First-principles data

According to BEEF-vdW on rev-vdW-DF2 geometries, an ordered monolayer of the alcohol C4H10O (R-OH → RO* + H*, R = butyl, H* on a surface anion) on bare α-Al2O3(0001) (5.11 molecules per nm², 1 per cell) (remark: this kind of calculation missed its lab check; such changes were mostly too negative) has a work function change upon coating (vacuum level shift, no band bending) of 1.44 eV. At the rev-vdW-DF2 level, an ordered monolayer of the alkyne C8H6 (R-C≡CH → RCC* + ½ H2, R = phenyl) on adsorbate-free Mo(110) surface (4.77 molecules per square nanometre, with 2 in the computational cell) (remark: this kind of calculation missed its lab check; such changes were mostly too negative) shows a work-function modification Δϕ due to the coating of -0.77 eV. At the r2SCAN+rVV10 on rev-vdW-DF2 geometries level, an ordered monolayer of the alkyne C20H38 (R-C≡CH → RCC* + ½ H2, R = octadecyl) on adsorbate-free Cu(111) surface (4.55 molecules per square nanometre, with 1 in the computational cell) (remark: this kind of calculation missed its lab check; such changes were mostly too negative) shows a work-function modification Δϕ due to the coating of -1.96 eV. At the optB88-vdW on rev-vdW-DF2 geometries level, an ordered monolayer of the alkyne C20H38 (R-C≡CH → RCC* + ½ H2, R = octadecyl) on adsorbate-free W(110) surface (4.72 molecules per square nanometre, with 1 in the computational cell) (remark: this kind of calculation missed its lab check; such changes were mostly too negative; noisy by about 0.05 eV) shows a work-function modification Δϕ due to the coating of -1.08 eV. According to r2SCAN+rVV10 on rev-vdW-DF2 geometries, an ordered monolayer of the phosphonic acid C8H19O3P (R-PO(OH)2 → RPO3* + H2, R = octyl) on adsorbate-free Co(0001) surface (3.81 molecules per square nanometre, with 1 in the computational cell) (remark: this kind of calculation missed its lab check; such changes were mostly too negative) has a work-function modification Δϕ due to the coating of -0.81 eV. At the optB88-vdW on rev-vdW-DF2 geometries level, an ordered monolayer of the carboxylic acid C11H5F17O2 (R-COOH → RCOO* + ½ H2, R = 1H,1H,2H,2H-perfluorodecyl) on bare Ru(0001) (2.65 molecules per nm², 1 per cell) (remark: this kind of calculation missed its lab check; such changes were mostly too negative; noisy by about 0.05 eV) shows a work-function modification Δϕ due to the coating of -0.54 eV. At the optB88-vdW on rev-vdW-DF2 geometries level, an ordered monolayer of the thiol C7H8S (R-SH → RS* + H*, R = benzyl, H* on a surface anion) on unmodified Cu2O (111) surface (4.84 molecules per square nanometre, with 3 in the computational cell) (remark: this kind of calculation missed its lab check; such changes were mostly too negative; a non-stoichiometric surface may be more stable; the molecules pull a cation off the surface, and may etch it) shows a work function change upon coating (vacuum level shift, no band bending) of -1.54 eV. At the BEEF-vdW on rev-vdW-DF2 geometries level, an ordered monolayer of the sulfonic acid C12H26O3S (R-SO3H → RSO3* + H*, R = dodecyl, H* on a surface anion) on pristine (101) face of TiO2 in the anatase structure (2.58 molecules per square nanometre, with 1 in the computational cell) (remark: this kind of calculation missed its lab check; such changes were mostly too negative) shows a work function change upon coating (vacuum level shift, no band bending) of -0.08 eV. According to r2SCAN+rVV10 on rev-vdW-DF2 geometries, an ordered monolayer of the phosphonic acid C12H11O3P (R-PO(OH)2 → RPO3H* + H*, R = biphenyl-4-yl, H* on a surface anion) on bare (-111)-oriented monoclinic HfO2 surface (2.29 molecules per square nanometre, with 1 in the computational cell) (remark: this kind of calculation missed its lab check; such changes were mostly too negative) has a work function change upon coating (vacuum level shift, no band bending) of -0.97 eV. At the r2SCAN+rVV10 on rev-vdW-DF2 geometries level, an ordered monolayer of the thiol C6HF5S (R-SH → RS* + ½ H2, R = pentafluorophenyl) on adsorbate-free Au(111) surface (3.43 molecules per square nanometre, with 2 in the computational cell) (remark: this kind of calculation missed its lab check; without the metal adatoms that real thiolates bind; such changes were mostly too negative; without the herringbone reconstruction) shows a work-function modification Δϕ due to the coating of 0.21 eV. At the optB88-vdW on rev-vdW-DF2 geometries level, an ordered monolayer of the thiol C6H6S (R-SH → RS* + H*, R = phenyl, H* on a surface anion) on bare (001)-oriented monoclinic WO3 surface (3.69 molecules per square nanometre, with 2 in the computational cell) (remark: this kind of calculation missed its lab check; such changes were mostly too negative; protons moved, so the layer isn't quite the equation's product) shows a work function change upon coating (vacuum level shift, no band bending) of -1.82 eV.